When La₄Ni₃O₈ (La438) (I4/mmm) is calculated with PBE (remark: doubtful), the DOS near EF (about ±0.4 eV) is 0.240 states/eV per atom, the spin polarization ratio near the Fermi energy is -36.32 % and the maximum local spin moment is 0.605 μ_B.
When HfO₄V (Pmc2₁) (+1% uniaxial strain along [001]) is calculated with r2SCAN, the DOS near EF (about ±0.4 eV) is 0.140 states/eV per atom, the spin polarization ratio near the Fermi energy is 98.14 % and the maximum local spin moment is 1.060 μ_B.
When NbO₈Ti₃ (P2/m) (+2% biaxial strain in the (010) plane) is calculated with rSCAN (remark: doubtful), the DOS near EF (about ±0.4 eV) is 0.289 states/eV per atom.
We ran SCAN on CSiSnTa (P3m1) and found that its DOS near EF (about ±0.4 eV) is 0.666 states/eV per atom.
When Au₂PdPt (P2/m) (+1.5% uniaxial strain along [100], other dimensions held) is calculated with LDA (remark: doubtful: the average over energy may be far from the value at the Fermi level itself, and can even change the other way), the DOS near EF (about ±0.4 eV) is 0.640 states/eV per atom.
We ran r2SCAN on IrNi₂ (I4/mcm) and found that its DOS near EF (about ±0.4 eV) is 1.320 states/eV per atom, its spin polarization ratio near the Fermi energy is -38.68 % and its maximum local spin moment is 0.718 μ_B.
We ran PBEsol on CoO₂Zn (Cm) (-0.75% biaxial strain in the (001) plane) and found that its DOS near EF (about ±0.4 eV) is 0.362 states/eV per atom, its maximum local spin moment is 2.259 μ_B, its elastic strain energy is 0.950 meV atom⁻¹ and its average of the two in-plane principal stresses (tension taken as positive) is -1.671 GPa.
We ran vdW-DF-cx on TiRuPd2Si8 (P2/m) (at 4 GPa) and found that its DOS near EF (about ±0.4 eV) is 0.412 states/eV per atom.